First-principles data

Formula & Case & Theory & Effective coordination number (ECN) of Si & Average length of bonds to Si [Å] & Effective coordination number (ECN) of N & Average length of bonds to N [Å] \\
\hline
Ca-Si co-doped h-BN-like Al$_{0.75}$Sc$_{0.25}$N (2.08% Ca, 2.08% Si of cation sites), constrained to be planar & zero pressure, one Al$_{34}$Sc$_{12}$SiCaN$_{48}$ SQS & r2SCAN+rVV10 & 4.5 & 1.851 & 4.5 & 1.997 \\